Cu$_2$TlInS$_4$ (I$\bar{4}$) / r2SCAN50 / calculated energy of the lowest unoccupied state relative to the highest occupied state 3.064 eV
GeSi$_8$C (Cm) / SCAN+rVV10 / calculated energy of the lowest unoccupied state relative to the highest occupied state 0.000 eV
Hg$_2$STe (I$\bar{4}$2d), neutral Te on the Hg site, 32-atom cell / HSE / calculated energy of the lowest unoccupied state relative to the highest occupied state 0.000 eV / largest on-site spin moment 0.000 μB
2H delafossite cuprous aluminate, Rh substitutional on Cu, 25% Rh / HSE / calculated energy of the lowest unoccupied state relative to the highest occupied state 0.000 eV